DFT results

HISS run on monoclinic HfO2 (P21/c), Te on O's site, on the O site with 3 Hf neighbours at a mean 2.08 Å, net spin 0 μB at charge +2 and 1 μB at charge +1 (remark: it has rearranged away from the named sites; one charge is never the lowest (negative U); from an extrapolated curve; such barriers missed their lab check, and real ones can be far lower) finished: classical barrier for electron capture at charge state +2 (configuration-coordinate diagram) = 0.16 eV